Calculated properties

Q: What does G0W0@ωB97X-D3(BJ)//ωB97X-D3(BJ) give for gaseous SnMe3(NCO) (name: (isocyanato)trimethyltin) (remark: not checked against measurements)?
A: The binding energy of the occupied level numbered 2 from the HOMO, degenerate sets counted once is 11.2 eV, the binding energy of the occupied level numbered 3 from the HOMO, degenerate sets counted once is 13.5 eV, the binding energy of the occupied level numbered 4 from the HOMO, degenerate sets counted once is 14.4 eV, the binding energy of the occupied level numbered 5 from the HOMO, degenerate sets counted once is 14.7 eV, the binding energy of the occupied level numbered 6 from the HOMO, degenerate sets counted once is 15.1 eV and the binding energy of the occupied level numbered 7 from the HOMO, degenerate sets counted once is 16.4 eV.

Task: estimate the r²SCAN-D4//ωB97X-D3(BJ) result for the gas-phase conversion of Pt(CH3)2(CO)2 to Pt(CH3)I(CO)2 via protonolysis by HI with release of CH4 (remark: the same calculation in ωB97M-V missed its lab check on activation energies).
Answer: activation enthalpy at 298 K relative to the separated reactants on the singlet surface 43.6 kJ mol⁻¹

Q: What does ωB97M-V/SMD//B3LYP-D4 give for the aqueous-phase hydrolysis of the Si-O linkage by H3O⁺ in the SiF3-OSi(OH)3 cluster representing SiO2 (1 explicit waters beyond the reactants, c(etchant) = 1 mol/L, associative) (remark: this method missed its lab check; a lower path may exist; with so few waters the barrier may be far off)?
A: The activation free energy at 25 °C (largest rise from the reactants or any earlier minimum) is 103.4 kJ mol⁻¹, the log10 of the per-bond transition state theory rate in s⁻¹ at 25 °C in 1 M etchant is -5.3 and the log10 k_Eyring (second order, per bond, k in L mol⁻¹ s⁻¹, dilute limit, 25 °C) is -5.3.

Task: estimate the rev-vdW-DF2 result for the reaction Co(CO)3(NO)(g) + O3(g) → Co(s) + 3 CO2(g) + NO(g) (remark: this method missed its lab check, putting depositions too far uphill).
Answer: electronic energy of reaction -7.03 eV, free energy change of the reaction at 200 °C, 1 bar of each gas -8.04 eV, free energy change of the reaction at 300 °C, 1 bar of each gas -8.26 eV and free energy change of the reaction at 400 °C, 1 bar of each gas -8.47 eV

Q: What does DD-PBE0 give for an O vacancy holding one H in amorphous In-Sc oxide (In:Sc = 5:1) (remark: a learned potential made the glass; not checked against measurements; some of its traps are shallow in r2SCAN, and may ionise in a larger cell; leaves out sites that trap nothing; at some sites another trap is over 1 eV lower)?
A: The spread (1σ) of the +1/-1 defect transition level over sites is 0.35 eV and the σ[ε(+1/-1)] over sites, any downhill hops included for each charge state is 0.10 eV.

Task: estimate the r²SCAN+rVV10 result for the reaction O-Ge(OEt)3* + NH3 → O-Ge(NH2)(OEt)2* + EtOH (co-reactant's ligand exchange; following O-H* + Ge(OEt)4 → O-Ge(OEt)3* + EtOH; the grafted Ge is bonded to one O of the surface) on α-cristobalite SiO2(101) at a hydroxyl coverage of 4.9 nm⁻² (one OH per silanol Si) (periodic cell with a 1.63 nm² cross section) (remark: this method missed its lab check on barriers; a higher saddle may lie on the way).
Answer: Ea (from the adsorbed state) 0.72 eV, ETS relative to the separated reactants -0.02 eV, activation barrier for the reverse reaction, starting from the adsorbed products 0.34 eV and overall barrier Eb (biggest climb from any state to a downstream state, up to and including desorption) 1.27 eV

Task: estimate the PBE0-D3(BJ)/SMD//B3LYP-D4 result for aqueous W–N bond cleavage by HF and H3O⁺ in the WO2(OH)-NHWO2OH cluster model of an oxidized tungsten nitride surface (1 M preassembled etchant plus 3 more explicit water molecules, initial binding of the incoming ligand at the metal, not the lowest channel identified) (remark: this method missed its lab check; the metal has fewer neighbors than in many solids, so may react far more easily than its film; the metal may hold too few waters; ωB97M-V's barriers on metals are below measured ones; forms with a further bridge, which can be much lower, were left out).
Answer: activation free energy at 25 °C (largest rise from the reactants or any earlier minimum) 27.2 kJ mol⁻¹

Q: What does HSE06 ΔSCF on r²SCAN geometries give for an O atom (of a hydroxyl; neighbours Ga at 1.88 Å (which has 4 O), Ga at 2.04 Å (3 O); H at 0.972 Å; 0.97 Å from the defect) at interstitial H (charge -1; as a hydroxyl; nearest metals Ga at 2.4 Å, Ga at 2.5 Å, In at 3.1 Å, Ga at 3.3 Å and Ga at 3.3 Å) in amorphous phase of In-Ga-Zn-O with 1:2:1 cation stoichiometry (remark: a learned potential made the glass; metals trap two of the electrons, and in HSE06 such forms are almost never as stable as charge +1; includes a lasting rearrangement of the glass; without the cell's charged background, about 0.2 eV higher per unit of positive charge)?
A: The ΔBE(O 1s) relative to the O mean in the defect-free film is 1.89 eV.

Q: What does DFT (r2SCAN) give for a Zn atom (bonded to 4 O; 3.82 Å from the defect) at an O vacancy holding two H (charge +2; as one H on metal and a hydroxyl; the missing O was bonded to 3 In and 1 Ga; nearest metals Ga at 1.8 Å, In at 2.2 Å, In at 2.5 Å, In at 2.8 Å and In at 3.6 Å) in amorphous phase of In-Ga-Zn-O with 10:1:1 cation stoichiometry (remark: not checked against measurements; a learned potential made the glass; includes a lasting rearrangement of the glass; without the cell's charged background, about 0.2 eV higher per unit of positive charge; with the core hole its sign may differ)?
A: The initial-state Zn 1s core-level binding energy shift relative to the Zn average in the defect-free film is 0.22 eV and the change in the atom's initial-state Zn 1s binding energy on introducing the defect is -0.12 eV.

Task: estimate the r²SCAN + T-matrix and Boltzmann transport result for Y_B in c-boron arsenide (off-centre Y configuration, q = +2, n_def = 1 × 10^20 cm^-3, phonon–electron scattering omitted) (remark: this method missed its lab check on dopants that give free carriers; rough, as its electronic state depends on the k-points; sensitive to a small gap between the defect's levels).
Answer: ⟨τph-def⁻¹⟩ at 1.5 THz 6.4 ns⁻¹, ⟨τph-def⁻¹⟩ at 2 THz 370 ns⁻¹, ⟨τph-def⁻¹⟩ at 3 THz 89 ns⁻¹, ⟨τph-def⁻¹⟩ at 4 THz 140 ns⁻¹, ⟨τph-def⁻¹⟩ at 6 THz 100 ns⁻¹ and ⟨τph-def⁻¹⟩ at 8 THz 120 ns⁻¹

Q: What does ωB97M-V/C-PCM//B3LYP-D4 give for the aqueous cleavage of the In-O bond of In(OH)2(H2O)-OZn(OH)(H2O)2 (a cluster model of an oxide of In, Ga, Zn or Sn, such as IGZO or ITO) by water (3 further explicit waters, in pure water, hydrolysis) (remark: this method missed its lab check; the change with temperature is unreliable; the metal has fewer neighbors than in many solids, so may react far more easily than its film; the metal may hold too few waters; ωB97M-V's barriers on metals are below measured ones; forms with a further bridge, which can be much lower, were left out)?
A: The base-10 logarithm of the per-bond Eyring rate (s⁻¹) in neat water at 80 °C is 7.7 and the base-10 logarithm of the per-bond Eyring rate (s⁻¹) in neat water at 160 °C is 8.8.

Q: What does B3LYP-D4/C-PCM give for the breaking of the Zr-O bond in a cluster model of ZrO2, Zr(OH)3-OZr(OH)3, on reaction with HF2⁻ in the aqueous phase (extra explicit waters: 4, etchant: 1 M, path: new group binds to the metal first) (remark: this method missed its lab check; the metal has fewer neighbors than in many solids, so may react far more easily than its film; the metal may hold too few waters; ωB97M-V's barriers on metals are below measured ones; forms with a further bridge, which can be much lower, were left out)?
A: The increase in Gibbs energy at 25 °C across the pair of points setting the barrier in ωB97M-V is 58.5 kJ mol⁻¹.

Q: What does LC-ωPBE-D3(BJ)/SMD//B3LYP-D4 give for the aqueous cleavage of the Si-Ge bond of Si(GeH3)2(OH)-GeH3 (a cluster model of SiGe) by acid hydrolysis with H3O⁺ (3 further explicit waters, etchant at 1 mol/L, direct path with no adduct) (remark: this method missed its lab check; probably too high, as the hydronium must stay beside the bond; ωB97M-V's barriers for Ge and SiGe are far above those from measured etch rates)?
A: The activation free energy at 25 °C (largest rise from the reactants or any earlier minimum) is 156.0 kJ mol⁻¹ and the log10 of the per-bond transition state theory rate in s⁻¹ at 25 °C in 1 M etchant is -14.5.

Task: estimate the hybrid DFT (HSE06) result for a nearest-neighbor Si_Y–Zr_Y pair in C-type yttrium oxide (charge +1, spin 1/2, on the Y site with 6 O at a mean 2.28 Å and the Y site with 6 O at a mean 2.28 Å, about C1 symmetry, nucleus: O with 1 Zr at 2.14 Å and 3 Y at 2.29 to 2.36 Å, 2.14 Å from the atom with the most spin) (remark: this charge is never the stable one).
Answer: integrated p spin density inside the atomic PAW sphere 0.008 electrons

Task: estimate the TASK result for a Si dangling bond (backed by three C) with B in place of the Si near the interface of SiO2 on the polar faces of 4H-SiC (model 3) (depth 0.7 Å in the 4H-SiC, SiO2 on Si-face (0001), interface 1) (remark: one site in one model; the same calculation in HSE06 missed its lab check).
Answer: thermodynamic transition level ε(0/-1) relative to the 4H-SiC valence band maximum 2.93 eV

Q: What does harmonic transition-state theory on RPBE//rev-vdW-DF2 give for the reaction Ru(acac)2(CO)* → Ru(acac)2* + CO* on Al/Ru-terminated RuAl(110) (acac: acetylacetonate) (remark: the barrier may be too low, as DFT didn't follow the whole path)?
A: The base-10 logarithm of the forward reaction rate constant in s⁻¹ at 200 °C is 6.3, the base-10 logarithm of the forward reaction rate constant in s⁻¹ at 300 °C is 7.6, the base-10 logarithm of the forward reaction rate constant in s⁻¹ at 400 °C is 8.4 and the log10 of the reverse rate coefficient in s⁻¹ per surface site at 300 °C, for unit coverages of the reacting species is 3.0.